First-principles data

Formula & System & Theory & Remark & Result \\
\hline
hydroxylated monoclinic ZrO$_2$ ($\bar{1}$11) surface with a bridging OH density of 4.5 nm⁻² & reaction O-H* + SiMe3(NMe2) → O-SiMe3* + HNMe2 (SiMe3(NMe2) = (dimethylamino)trimethylsilane), 1.33 nm² cell, gas at 10 Pa & transition-state theory on ωB97M-V//r²SCAN+rVV10 & r2SCAN+rVV10 missed its lab check on sticking probabilities & decadic logarithm of the reverse reaction rate constant, k in s⁻¹, at 250 °C -1.5; log10 of the fraction of impinging molecules that react at 250 °C -5.1 \\
bare Mo(110) & reaction MoOF4 → MoF4* + O* at a full inhibitor layer of butanethiol (bound by BuSH → C4H9S* + ½ H2; 5.9 per nm²), less one molecule per cell,, 1.54 nm² cell, gas at 10 Pa & transition-state theory on optB88-vdW//r²SCAN+rVV10 & not checked against measurements; from a constrained structure, not a true saddle; the inhibitors move aside, over an unknown barrier; the rate leaves out the wait in a deeper state, so may be far too fast; the top may be a constrained point on the way into the layer; with estimated vibrations & decadic logarithm of the reverse reaction rate constant, k in s⁻¹, at 400 °C -1.1; log10 of the fraction of impinging molecules that react at 400 °C 0.0 \\
bare Cu(111) & reaction C6H13S* + H2O → HexSH + OH* at a full inhibitor layer of hexanethiol (bound by HexSH → C6H13S* + ½ H2; 6.1 per nm²), 1.48 nm² cell, gas at 10 Pa & transition-state theory on r²SCAN+rVV10 & this method missed its lab check on layers' densities and losses; a higher saddle may lie on the way & decadic logarithm of the reverse reaction rate constant, k in s⁻¹, at 250 °C 12.8; log10 of the fraction of impinging molecules that react at 250 °C -15.3 \\
a-Si$_3$N$_4$ with 4.3 NH$_2$/nm² and 4.3 NH/nm² & reaction N-H* + SiMe2Cl2 → N-SiMe2Cl* + HCl (SiMe2Cl2 = dichlorodimethylsilane), 1.16 nm² cell, gas at 10 Pa & transition-state theory on r²SCAN+rVV10 & this method missed its lab check on sticking probabilities; its edge-sharing tetrahedra may be unusually reactive; one patch of a glass that a learned potential made; other bonds change too; the adsorbed by-product has given its proton to another atom; the slab has a lower form & decadic logarithm of the reverse reaction rate constant, k in s⁻¹, at 250 °C -0.4 \\
amorphous HfO2 with 6.7 OH per nm² & reaction O-H* + HfCp(NMe2)3 → O-Hf(C5H5)(NMe2)2* + HNMe2 (HfCp(NMe2)3 = (cyclopentadienyl)tris(dimethylamido)hafnium) at a full inhibitor layer of bis(dimethylamino)dimethylsilane (bound by SiMe2(NMe2)2 + H* → SiC4H12N* + C2H7N; 1.7 per nm²), 1.19 nm² cell, gas at 10 Pa & transition-state theory on r²SCAN+rVV10 & not checked against measurements; a product has no bond to the surface, and might desorb; a surface atom is drawn up, over an unknown barrier; one patch of a glass that a learned potential made; with estimated vibrations & decadic logarithm of the reverse reaction rate constant, k in s⁻¹, at 250 °C 4.7 \\
bare NiSi(010), in the setting Pnma, whose b is the shortest axis & reaction HfCl4 → HfCl3* + Cl* (with further changes of bonds), 1.13 nm² cell, gas at 10 Pa & transition-state theory on rev-vdW-DF2//r²SCAN+rVV10 & this method missed its lab check on sticking probabilities; other bonds change too; the product is barely a minimum; the slab has a lower form & decadic logarithm of the reverse reaction rate constant, k in s⁻¹, at 250 °C 12.2 \\
bare Ru(0001) slab & reaction C4H9S* + H2 → BuSH + H* at a full inhibitor layer of butanethiol (bound by BuSH → C4H9S* + ½ H2; 5.7 per nm²), 1.57 nm² cell, gas at 10 Pa & transition-state theory on rev-vdW-DF2//r²SCAN+rVV10 & r2SCAN+rVV10 missed its lab check on layers' densities and losses; a higher saddle may lie on the way; a lower path may exist; the saddle may be that of another motion & decadic logarithm of the reverse reaction rate constant, k in s⁻¹, at 250 °C 12.3; log10 of the fraction of impinging molecules that react at 250 °C -10.7 \\
bare (100) face of TiN & reaction [C6H6N]* + Ru(PhEt)(Et-chd) → [C6H6N]Ru(PhEt)* + Et-chd (Ru(PhEt)(Et-chd) = (1-ethyl-1,4-cyclohexadiene)(ethylbenzene)ruthenium) at a full inhibitor layer of aniline (bound by aniline → C6H6N* + ½ H2; 4.5 per nm²), less one molecule per cell,, 1.78 nm² cell, gas at 10 Pa & transition-state theory on r²SCAN+rVV10 & not checked against measurements; from a constrained structure, not a true saddle; with estimated vibrations & decadic logarithm of the reverse reaction rate constant, k in s⁻¹, at 250 °C 3.5; log10 of the fraction of impinging molecules that react at 250 °C -20.1 \\
bare W(110) slab & reaction MoCl5 → MoCl4* + Cl* at a full inhibitor layer of 1,3-dimethylimidazol-2-ylidene (bound by IMe → C5H7N2* + ½ H2; 3.4 per nm²), less one molecule per cell,, 1.48 nm² cell, gas at 10 Pa & transition-state theory on rev-vdW-DF2//r²SCAN+rVV10 & not checked against measurements; an unconfirmed saddle; with estimated vibrations & decadic logarithm of the reverse reaction rate constant, k in s⁻¹, at 400 °C 11.3; log10 of the fraction of impinging molecules that react at 400 °C 0.0 \\
amorphous Ta$_2$O$_5$ surface with an OH density of 4.7 nm⁻² & reaction [C4H9S]* + MoCl5 → Cl* + [C4H9S]MoCl4 at a full inhibitor layer of butanethiol (bound by BuSH + OH* → C4H9S* + H2O; 3.1 per nm²), 1.27 nm² cell, gas at 10 Pa & transition-state theory on optB88-vdW//r²SCAN+rVV10 & not checked against measurements; a higher saddle may lie on the way; from a constrained structure, not a true saddle; in the adsorbed product the ligand only bridges to the surface; one patch of a glass that a learned potential made; the products lie above the transition state; the slab has a lower form; with estimated vibrations & decadic logarithm of the reverse reaction rate constant, k in s⁻¹, at 400 °C 12.7 \\
amorphous SiO$_2$ surface with an OH density of 4.1 nm⁻² & reaction O-H* + MoF6 → O-MoF5* + HF at a full inhibitor layer of bis(dimethylamino)dimethylsilane (bound by SiMe2(NMe2)2 + H* → SiC4H12N* + C2H7N; 2.1 per nm²), less one molecule per cell,, 1.45 nm² cell, gas at 10 Pa & transition-state theory on rev-vdW-DF2//r²SCAN+rVV10 & not checked against measurements; one patch of a glass that a learned potential made; the reference layer relaxed to a lower form; the slab has a lower form; with estimated vibrations & decadic logarithm of the reverse reaction rate constant, k in s⁻¹, at 400 °C 6.8; log10 of the fraction of impinging molecules that react at 400 °C -9.0 \\
amorphous InGaZnO$_4$ surface with an OH density of 6.9 nm⁻² & reaction [C4H9S]* + HfCl4 → Cl* + [C4H9S]HfCl3 at a full inhibitor layer of butanethiol (bound by BuSH + OH* → C4H9S* + H2O; 5.2 per nm²), 1.16 nm² cell, gas at 10 Pa & transition-state theory on r²SCAN+rVV10 & not checked against measurements; from a constrained structure, not a true saddle; in the adsorbed product the ligand only bridges to the surface; one patch of a glass that a learned potential made; the slab has a lower form; with estimated vibrations & decadic logarithm of the reverse reaction rate constant, k in s⁻¹, at 250 °C 5.8 \\
bare C54-TiSi2(001) & reaction Hf(NMe2)4 → C8H23HfN4* + H* (by C-H scission; Hf(NMe2)4 = tetrakis(dimethylamido)hafnium) at a full inhibitor layer of acetylacetone (enol) (bound by Hacac → C5H7O2* + H*; 2.6 per nm²), 1.57 nm² cell, gas at 10 Pa & transition-state theory on rev-vdW-DF2//r²SCAN+rVV10 & not checked against measurements; other bonds change too; the slab has a lower form; with estimated vibrations & decadic logarithm of the reverse reaction rate constant, k in s⁻¹, at 250 °C -2.3 \\
amorphous Al$_2$O$_3$ surface with an OH density of 7.2 nm⁻² & reaction OH* + AcOH → OAc* + H2O (AcOH = acetic acid), 1.11 nm² cell, gas at 10 Pa & transition-state theory on r²SCAN+rVV10 & this method missed its lab check on sticking probabilities; one patch of a glass that a learned potential made; the slab has a lower form; with estimated vibrations & decadic logarithm of the reverse reaction rate constant, k in s⁻¹, at 250 °C 11.6; log10 of the fraction of impinging molecules that react at 250 °C 0.0 \\
disordered RuO2 layer on Ru(0001), with 3.8 OH per nm² (a model of ruthenium's native oxide) & reaction O-H* + Hf(NMe2)4 → O-Hf(NMe2)3* + HNMe2 (Hf(NMe2)4 = tetrakis(dimethylamido)hafnium) at a full inhibitor layer of acetic acid (bound by AcOH + OH* → C2H3O2* + H2O; 3.8 per nm²), less one molecule per cell,, 1.57 nm² cell, gas at 10 Pa & transition-state theory on optB88-vdW//r²SCAN+rVV10 & not checked against measurements; from a constrained structure, not a true saddle; its electronic state is in doubt; one patch of a glass that a learned potential made; other bonds change too; the reference layer relaxed to a lower form; with estimated vibrations & decadic logarithm of the reverse reaction rate constant, k in s⁻¹, at 250 °C 12.5; log10 of the fraction of impinging molecules that react at 250 °C 0.0 \\
fully H-covered 4H-SiC(0001) with one adatom on each top Si site & reaction Si-H* + MoOCl4 → Si-(MoOCl4·H)*, 0.98 nm² cell, gas at 10 Pa & transition-state theory on r²SCAN+rVV10 & this method missed its lab check on sticking probabilities; on the hexagonally stacked one of this polytype's two terraces & decadic logarithm of the reverse reaction rate constant, k in s⁻¹, at 250 °C -2.6 \\
La$_2$O$_3$(0001) (hexagonal, hydroxylated, 10.0 OH/nm²) & reaction HfCl4 → HfCl3* + Cl*, 1.20 nm² cell, gas at 10 Pa & transition-state theory on HSE06-D3(BJ)//r²SCAN+rVV10 & r2SCAN+rVV10 missed its lab check on sticking probabilities; other bonds change too; the slab has a lower form; the surface has many forms, and lower ones may exist & decadic logarithm of the reverse reaction rate constant, k in s⁻¹, at 250 °C 2.5 \\
Cu$_2$O(100) with a bridging OH density of 5.6 nm⁻², as a model of the native oxide on Cu & reaction [C5H7O2]* + Hf(NMe2)4 → NMe2* + [C5H7O2]Hf(NMe2)3* (Hf(NMe2)4 = tetrakis(dimethylamido)hafnium) at a full inhibitor layer of acetylacetone (enol) (bound by Hacac + OH* → C5H7O2* + H2O; 2.8 per nm²), 1.43 nm² cell, gas at 10 Pa & transition-state theory on HSE06-D3(BJ)//r²SCAN+rVV10 & not checked against measurements; a surface atom is drawn up, over an unknown barrier; from a constrained structure, not a true saddle; in the adsorbed product the ligand only bridges to the surface; with estimated vibrations & decadic logarithm of the reverse reaction rate constant, k in s⁻¹, at 250 °C 0.1 \\
bare Co(0001) slab & reaction MoCl5 → MoCl4* + Cl* at a full inhibitor layer of aniline (bound by aniline → C6H6N* + ½ H2; 2.0 per nm²), less one molecule per cell,, 1.47 nm² cell, gas at 10 Pa & transition-state theory on optB88-vdW//r²SCAN+rVV10 & not checked against measurements; an unconfirmed saddle; its electronic state is in doubt; with estimated vibrations & decadic logarithm of the reverse reaction rate constant, k in s⁻¹, at 400 °C 10.9; log10 of the forward rate per site in s⁻¹ at 400 °C, ignoring the reverse reaction 4.1 \\